Task: estimate the r²SCAN+rVV10 result for a surface O atom (bonded to 2 Ga, and to Ga of the adsorbate; 1.8 Å below the adsorbate-free surface's top heavy atom) beside the adsorbed product of the step O-GaEt2* + H2O → O-GaEt(OH)* + C2H6 (earlier: GaEt3 binds at O-H and loses Et as C2H6) on hydroxylated β-Ga2O3(010) (5.8 terminal OH/nm², 5.8 bridging OH/nm²) (adsorbed at an areal density of 0.73/nm²) (remark: the product may have lower forms).
Answer: smallest bond length d(O–Ga) 1.85 angstrom, longest O–Ga bond length 1.93 angstrom and d(O–Ga_ads) 1.85 angstrom

Q: What does r²SCAN+rVV10 give for a surface O atom (bonded to 2 Ga, and to Ta of the adsorbate; 1.5 Å below the adsorbate-free surface's top heavy atom) beside the adsorbed product of the step O-Ta(NtBu)(NEt2)2* + H2O → O-Ta(NtBu)(NEt2)(OH)* + HNEt2 (earlier: Ta(NtBu)(NEt2)3 binds at O-H and loses NEt2 as HNEt2) on amorphous InGaZnO4 with 6.9 OH per nm² (coverage 0.86 per nm²) (remark: one small patch, and a learned potential made the glass; the surface is metastable, as it has a lower form; the product may have lower forms)?
A: The smallest bond length d(O–Ga) is 1.80 angstrom, the longest O–Ga bond length is 1.83 angstrom and the d(O–Ta_ads) is 2.26 angstrom.